According to PET-OMat-S (machine-learned potential), a sheet of WMoTe4 (+6% uniaxial strain along a shortest lattice vector) has an E_strained − E_unstrained of 26.79 meV/atom and a σ2D (uniaxial, tensile positive) of 3.673 N/m.
At the PET-MAD-S 1.6 (machine-learned potential) level, Ir2ZnSi2 (P-3m1, #164) (ε_biax = +0.5% in the (0001) plane) shows an E_strained − E_unstrained of 0.520 meV/atom and an average in-plane stress (tensile positive) of 1.133 GPa.